Calculations on SnCdO2 (P4mm) (on the lattice of SnZnO2) with PBE+D3(BJ) (remark: doubtful) yield a hole effective mass (harmonic mean over directions) of 0.911 m_e. Calculations on a sheet of InGaSe2 (on the lattice of InGaS2) with PBEsol+D3 yield a theoretical minimum direct band gap of 1.780 eV. With PBEsol, we obtain for ScInN2 (P3m1) (ε_biax = -2% in the (0001) plane) a strain along the (0001) plane normal of 2.470 %. Calculations on YB3O6 (Ibam) ((100)-plane biaxial strain: +2.4%, cell clamped out of plane) with PBEsol yield an electron effective mass m* of 0.94 m_e. Calculations on Ge2Bi2S5 (Cm) with LDA yield a hole effective mass (harmonic mean over directions) of 0.327 m_e. With SevenNet-l3i5 (machine-learned potential), we obtain for ZnIn2Se2Te2 (C2) a compression modulus of 26 GPa. With MACE-MPA-0 (machine-learned potential), we obtain for HfSn2SiO8 (C2/m) a compression modulus of 195 GPa. With PET-OMat-S (machine-learned potential), we obtain for δ-MoN (P63mc) (ε_biax = +1% in the (0001) plane) a strain energy E_s of 3.272 meV/atom and a mean biaxial stress (tension positive) of 5.098 GPa. With PBE, we obtain for In2BAs3 (P3m1) an average volume per atom of 24.3 Å³/atom. Calculations on Pb2HfSnO6 (Pmm2) (+0.8% axial strain in the [100] direction) with PBEsol yield a maximum first-shell bond length around tin of 2.129 Å and a mean lateral strain ε_lat of -0.199 %. Calculations on InGaAlN3 (Cm) with PBE yield a theoretical energy band gap of 1.15 eV. Calculations on MnFePd6 (Fm-3m) with PBEsol yield a density of 10.96 g/cm³, an average nearest-neighbor distance ⟨d_NN⟩ of 2.717 Å, an a-axis length of 7.686 Å and an average nearest-neighbor distance at the 12-coordinate Pd site of 2.717 Å. With r²SCAN, we obtain for Sn3PbGe4Si4 (Cm) an a-axis length of 13.82 Å, a lattice parameter b of 4.179 Å, a c of 11.89 Å, a density of 5.167 g/cm³, an average nearest-neighbor distance ⟨d_NN⟩ of 2.473 Å and a lattice angle β of the conventional cell of 115.3 deg. Calculations on zinc-blende ZnS (F-43m) (-1.6% uniaxial strain along [110]) with RPBE yield an ε_∞ (isotropic average) of 5.764 and a n_∞ (orientational average) of 2.401. Experiment gives unstrained ZnS (zinc blende, F-43m) an electronic permittivity of 5.1. Experiment gives unstrained ZnS (β, F-43m) a refractive index of 2.36 (single crystal, at 600 nm). With PBEsol, we obtain for Pb4SnSeTe4 (R3m) an a-axis length of 4.484 Å, a c of 54.93 Å, a density of 8.004 g/cm³ and an average nearest-neighbor distance ⟨d_NN⟩ of 3.152 Å. With PBE, we obtain for a free-standing 2D crystal of Ge2PtS3Se3 (remark: doubtful) an E_vac − E_CBM of 4.95 eV.